First-principles data

tetragonal Mg4BaSi3 (P4/mmm) / MS2 / DOS within ~0.4 eV of E_F 0.125 states/eV per atom
SrCo2As2 (I4/mmm) / WC / DOS within ~0.4 eV of E_F 0.754 states/eV per atom / spin polarisation near the Fermi level 14.89 % / largest atomic spin magnetic moment 0.478 μB
B2 NiAl (Pm-3m), Sn substituting for Al, 1 in 16 / PBEsol / DOS within ~0.4 eV of E_F 0.415 states/eV per atom
hexagonal Al6NiRu (P-6m2) / LDA / DOS within ~0.4 eV of E_F 0.302 states/eV per atom
hexagonal TaMoS4 (P-6m2), neutral interstitial H, 24-atom host supercell / r²SCAN+rVV10 / DOS within ~0.4 eV of E_F 0.234 states/eV per atom
HfZrTiN3 (I4mm), O substituting for N (next to 4 Hf, 1 Ti and 1 Zr), 6.67% O / LDA / DOS within ~0.4 eV of E_F 0.378 states/eV per atom
orthorhombic FeTiB2 (Pmn2_1), neutral B vacancy (9-fold site), 32-atom host supercell / r²SCAN (remark: not the ground state) / DOS within ~0.4 eV of E_F 0.407 states/eV per atom / spin polarisation near the Fermi level 2.01 % / total magnetization of the cell 14.43 μB / largest atomic spin magnetic moment 2.150 μB
hexagonal CdAg3 (P6_3/mmc), neutral Ag-on-Cd antisite defect, 24-atom host supercell / LDA (remark: doubtful) / DOS within ~0.4 eV of E_F 0.327 states/eV per atom
Ti2CGe MAX phase (P63/mmc) / r²SCAN / DOS within ~0.4 eV of E_F 0.406 states/eV per atom
MnP-type NiGe, (010) face, 5.1-Å-thick slab / optB88-vdW / DOS within ~0.4 eV of E_F 0.548 states/eV per atom
trigonal NbHf2CN2 (P3m1) / LAK / DOS within ~0.4 eV of E_F 0.273 states/eV per atom
rhombohedral Ni4GeSi3 (R3), Sb-for-Ge substitution, substituted fraction x = 1/4 / r²SCAN / DOS within ~0.4 eV of E_F 0.383 states/eV per atom
majindeite (Mo3Mg2O8), F-for-O substitution (next to 1 Mg and 3 Mo), substituted fraction x = 1/16 / PBEsol (remark: doubtful: the cells may differ in a second way, such as a distortion that only some of them made, so their differences needn't come from the stated change) / DOS within ~0.4 eV of E_F 0.183 states/eV per atom
tetragonal Al9Nb3Ti4 (P4/mmm), vanadium-for-Ti substitution (site 2 of 3), substituted fraction x = 1/8 / PBEsol / DOS within ~0.4 eV of E_F 0.633 states/eV per atom
TiSi (Cmmm) / SCAN / DOS within ~0.4 eV of E_F 0.540 states/eV per atom
monoclinic Ti2ZrHfSi8 (Cm), Ta-for-Ti substitution, Ta doping level: 25% / WC / DOS within ~0.4 eV of E_F 0.338 states/eV per atom
TiMoN (P3m1) / PBEsol / DOS within ~0.4 eV of E_F 0.422 states/eV per atom
monoclinic Ni5Pt3Si8 (Cm), neutral Si vacancy (site 2 of 6), 32-atom host supercell / PBE / DOS within ~0.4 eV of E_F 0.308 states/eV per atom
triclinic AlGa2Li2Ge (P1), Pb-for-Ga substitution (site 3 of 4), substituted fraction x = 1/8 / PBEsol / DOS within ~0.4 eV of E_F 0.221 states/eV per atom
orthorhombic WB4 (Immm), Si-for-B substitution, +1.5% biaxial strain in the (001) plane, 1/32 doping / PBEsol / DOS within ~0.4 eV of E_F 0.116 states/eV per atom
cubic YB6 (Pm-3m), neutral interstitial C, 28-atom host supercell / WC / DOS within ~0.4 eV of E_F 0.116 states/eV per atom
A15 AlNb3 (Pm-3n), Fe-for-Al substitution, substituted fraction x = 1/8 / PBEsol / DOS within ~0.4 eV of E_F 1.149 states/eV per atom
L10 GaMn / vdW-DF-C09 / DOS within ~0.4 eV of E_F 0.531 states/eV per atom / spin polarisation near the Fermi level -29.72 % / largest atomic spin magnetic moment 2.474 μB
orthorhombic WTaN2 (Pmm2) / PBE / DOS within ~0.4 eV of E_F 0.378 states/eV per atom
trigonal Si4Ge3Sn (P3m1), neutral Ge-on-Si antisite defect (next to 1 Ge and 3 Sn), 32-atom host supercell / GFN1-xTB (tight binding) / DOS within ~0.4 eV of E_F 0.127 states/eV per atom
PbSi3C3Sn, P-for-C substitution (site 1 of 3) in a sheet, P doping level: 16.7% / r²SCAN (remark: doubtful) / DOS within ~0.4 eV of E_F 0.100 states/eV per atom
C49 HfSi2, Ge-for-Si substitution (next to 4 Hf and 4 Si), Ge doping level: 5% / PBEsol / DOS within ~0.4 eV of E_F 0.254 states/eV per atom
Co2B (I4/mcm), Se substituting for B, 1 in 8 / PBE / DOS within ~0.4 eV of E_F 1.036 states/eV per atom / spin polarisation near the Fermi level -53.54 % / total magnetization of the cell 15.54 μB / largest atomic spin magnetic moment 1.128 μB
orthorhombic MoHf3N4 (Pmn2_1) / LDA / DOS within ~0.4 eV of E_F 0.385 states/eV per atom
hexagonal Y2La (P-6m2), Ca-for-Y substitution (next to 12 Y), Ca doping level: 6.25% / PBE / DOS within ~0.4 eV of E_F 1.739 states/eV per atom
trigonal ReNbS3Te (P3m1), Bi-for-Te substitution, substituted fraction x = 1/4 / rev-vdW-DF2 (remark: doubtful: the average over energy may be far from the value at the Fermi level itself, and can even change the other way) / DOS within ~0.4 eV of E_F 0.555 states/eV per atom
tetragonal BiCuOTe (P4/nmm) / r²SCAN (remark: doubtful) / DOS within ~0.4 eV of E_F 0.088 states/eV per atom